{"compound": "CsRbGeBr4", "space_group": "I4mm, tetragonal", "system": "-2% (110) biaxial strain", "method": "GW (G₀W₀@r2SCAN)", "calculated smallest direct gap [eV]": 2.155}
{"compound": "CaMgRh2N2", "space_group": "Fmmm, orthorhombic", "method": "HISS", "density of states within about 0.4 eV of the Fermi level [states/eV per atom]": 0.297}
{"compound": "Zn5AgSi", "space_group": "P4/mmm", "method": "PET-OMat-S (machine-learned potential)", "elastic constant C44 [GPa]": 24.10, "Poisson's ratio (Hill average)": 0.369, "longitudinal speed of sound in a polycrystal [km/s]": 3.878, "transverse speed of sound in a polycrystal [km/s]": 1.768, "elastic Debye temperature [K]": 233.9}
{"compound": "SnPt3S8", "space_group": "C2/m, monoclinic", "method": "r2SCAN+D3(BJ)", "volume [Å³ per atom]": 19.8}
{"compound": "Rb2CaF4", "space_group": "I4/mmm, tetragonal", "method": "PBE0", "calculated band gap [eV]": 8.73}
{"compound": "CaPbS2", "space_group": "C2/m", "method": "r2SCAN meta-GGA", "volume [Å³ per atom]": 25.1}
{"compound": "Na3LiBe2S4", "space_group": "Cm", "method": "optB88-vdW", "electron effective mass [electron masses]": 0.34}
{"compound": "FrNiH", "space_group": "Cmcm, orthorhombic", "system": "with the lattice vectors of FrPdH", "method": "DFT (PBEsol)", "density of states within about 0.2 eV of the Fermi level [states/eV per atom]": 0.582}
{"compound": "Co3PtN", "space_group": "Pm-3m", "system": "-1% biaxial strain in the (001) plane", "method": "PBEsol+DMFT", "largest lasting moment of a d shell in the paramagnet [μB]": 0.866, "largest instantaneous moment of a d shell [μB]": 1.641, "mass enhancement of the quasiparticles": 2.346}
{"compound": "Zr2CoIr3In2", "space_group": "C222, orthorhombic", "system": "+3% (010) biaxial strain, out-of-plane dimension fixed", "method": "DFT (PBEsol)", "remark": "without LO-TO splitting", "highest zone-center phonon [cm⁻¹]": 226}
{"compound": "In3P2Sb", "space_group": "P3m1, trigonal", "method": "PET-OMAD-S (machine-learned potential)", "bulk modulus [GPa]": 54}
{"compound": "CrNi2", "space_group": "P63/mmc, hexagonal", "system": "with the lattice vectors of CrRh2", "method": "DFT-LDA", "density of states within about 0.2 eV of the Fermi level [states/eV per atom]": 1.813, "largest spin moment on one atom [μB]": 0.000}
{"compound": "Cs2ScCl5", "space_group": "P4/mmm, tetragonal", "method": "PET-OMat-S (machine-learned potential)", "elastic constant C44 [GPa]": 4.40, "Poisson's ratio (Hill average)": 0.267, "longitudinal speed of sound in a polycrystal [km/s]": 2.538, "transverse speed of sound in a polycrystal [km/s]": 1.432, "elastic Debye temperature [K]": 141.7}
{"compound": "BiSbSe3", "space_group": "P21/m, monoclinic", "method": "DFT (PBEsol)", "formation energy [eV per atom]": -0.28}
{"compound": "NaCuZnSnSe4", "space_group": "I-4, tetragonal", "method": "HISS", "calculated smallest direct gap [eV]": 1.858, "hole mass (harmonic mean over directions) [m_e]": 0.486}
{"compound": "Mg2Si3GeO10", "space_group": "P-1", "method": "MACE-MPA-0 (machine-learned potential)", "bulk modulus [GPa]": 161}
{"compound": "GaAl2PBi2", "space_group": "P3m1, trigonal", "method": "r2SCAN meta-GGA", "density [g/cm³]": 5.642, "mean distance to the nearest neighbour [Å]": 2.557, "lattice constant a [Å]": 4.295, "lattice constant c [Å]": 10.55, "mean distance from the Bi site to its 4 nearest neighbours [Å]": 2.698}
{"compound": "HfGeO4", "space_group": "I-4m2", "system": "on the lattice of HfSnO4", "method": "HSE06 hybrid DFT", "calculated band gap [eV]": 3.69}
{"compound": "Mg3Mn2HgSe6", "space_group": "P3m1, trigonal", "system": "with the lattice vectors of Mg3Mn2HgS6", "method": "mTASK", "magnetic moment [μB per atom]": 0.83}
{"compound": "Zr2AlN", "space_group": "R-3m", "method": "DFT (PBEsol)", "formation energy [eV per atom]": -1.17}
{"compound": "Y2VAsO8", "space_group": "I-4m2, tetragonal", "method": "DFT-LDA", "volume [Å³ per atom]": 12.8}
{"compound": "ScAuSn", "space_group": "P63mc, hexagonal", "method": "r2SCAN meta-GGA", "formation energy [eV per atom]": -0.77}
{"compound": "ZrCd2", "space_group": "Fddd, orthorhombic", "method": "MACE-MPA-0 (machine-learned potential)", "remark": "without LO-TO splitting", "highest zone-center phonon [cm⁻¹]": 142}
{"compound": "cubic Laves phase TaCo2", "method": "r2SCAN meta-GGA", "magnetic moment [μB per atom]": 1.04}
{"compound": "In2Al3As2Sb3", "space_group": "R3m, rhombohedral", "system": "-4.5% (0001) biaxial strain", "method": "HSE06 hybrid DFT", "lattice constant a [Å]": 4.151, "lattice constant c [Å]": 54.50, "density [g/cm³]": 5.059, "mean distance to the nearest neighbour [Å]": 2.565, "shortest distance from In to its first shell of neighbours [Å]": 2.589, "longest distance from In to its first shell of neighbours [Å]": 2.813}
{"compound": "ZrMnCoGe", "space_group": "F-43m, cubic", "system": "-3% (001) biaxial strain", "method": "B3LYP+SOC", "volume [Å³ per atom]": 13.4}
{"compound": "chalcopyrite silver indium diselenide", "space_group": "I-42d, tetragonal", "method": "GAM", "lowest optical phonon at the zone centre (negative if imaginary) [cm⁻¹]": 31.34}
{"compound": "LaLu3N2Se2F2", "space_group": "Cm, monoclinic", "system": "-1% (010) biaxial strain", "method": "r2SCAN meta-GGA", "calculated smallest direct gap [eV]": 2.321}
{"compound": "Co2AsPO8", "space_group": "P-1, triclinic", "method": "rVV10", "shear modulus (Hill average) [GPa]": 55.42, "Young's modulus (Hill average) [GPa]": 136.2, "highest zone-centre vibration of the computed cell [cm⁻¹]": 681.5, "energy of mixing from CoAsO4 and CoPO4 in the C2/m structure [meV/atom]": 5.698, "Poisson's ratio (Hill average)": 0.229}
{"compound": "Pb3Sn3S4Se2", "space_group": "P3m1", "system": "+2% uniaxial strain along [0001]", "method": "PET-OMat-S (machine-learned potential)", "volume [Å³ per atom]": 27.2}
{"compound": "GaSbO4 (gallium antimonate)", "space_group": "P2/c, monoclinic", "method": "DFT (PBEsol)", "volume [Å³ per atom]": 10.6}
{"compound": "CdAlSbSe", "space_group": "R3m, rhombohedral", "system": "-3.6% (0001) biaxial strain", "method": "PBEsol0", "calculated smallest direct gap [eV]": 1.570}